Within r2SCAN meta-GGA, Ga$_2$AuCa$_2$ (C2/m) is found to have an unscreened plasma energy of the conduction electrons of 3.30 eV, an unscreened plasma energy (minimum over polarisation directions) of 2.37 eV, a lowest plasmon energy ħω_pl of 12.16 eV, a negative of the ratio of the real to the imaginary part of the permittivity at 633 nm of 0.39, a solar absorptance at zero transmittance of 40 % and a visible light transmittance of a 10 nm film of 32 %.
BaH$_2$Te$_2$O$_8$ (P2$_1$/c) was studied in r2SCAN meta-GGA, where its conduction-band effective mass equals 0.58 m_e.
ZnMn3O7 (R-3) was studied in r2SCAN+U+rVV10, where its C$_{15}$ equals 2.8 GPa.
In$_2$ZnPt$_2$ (Immm) was studied in r2SCAN meta-GGA, where its absorption cross section per unit volume of a small sphere in water from 400 to 700 nm equals 21 μm²/μm³ and its absorption cross section per unit volume of a small sphere in water from 700 to 1350 nm equals 6.2 μm²/μm³.
Within r2SCAN meta-GGA, Ga$_4$Zn$_2$Sc$_3$ (C2/m) is found to have a main component V$_{zz}$ of the EFG tensor at Zn of 4.88 ×10²¹ V/m², an EFG asymmetry parameter η at the Zn site of 0.04, a magnitude of e²qQ/h at the Zn site of 14.4 MHz and a highest pure quadrupole resonance frequency of zinc of 4.32 MHz.
Within r2SCAN with spin–orbit coupling, C$_{14}$N$_4$Cl$_4$F$_6$ (P$\bar{1}$) is found to have a spin splitting of the valence band of 0.00 meV, a k-linear spin-splitting coefficient of the valence band of 0.00 eV Å, a spin-splitting energy ΔE (CB) of 0.00 meV and a spin-splitting strength α in the conduction band of 0.00 eV Å.
Within r2SCAN meta-GGA, NdPdSn (P-62m) is found to have an ε$_1$ at 633 nm of 2.8 and an imaginary permittivity ε″ at 633 nm of 18.
Pt$_9$Hf$_2$Mg (P4/mmm) was studied in r2SCAN meta-GGA, where its average Bader volume of Mg equals 5.0 Å3, its average Bader volume of Hf equals 11.2 Å3 and its average Bader volume of Pt equals 18.0 Å3.